First-principles data

Calculations on interstitial Co in wurtzite GaN (space group P63mc) (charge +1, spin 1, about C3v symmetry, nucleus: Ga with 4 N at 1.94 to 1.97 Å, 3.98 Å from the atom with the most spin, mean of 3 alike) with HSE06 (remark: the isotropic part lacks core polarization) yield an isotropic ⁶⁹Ga hyperfine coupling a of 12.5 MHz and an axial ⁶⁹Ga hyperfine coupling b (A∥ = a + 2b) of 1.18 MHz.